orthorhombic AgAlSeS (I212121) by MS2 → energy of mixing from AgAlSe2 and AgAlS2 in the I-42d structure 4.648 meV/atom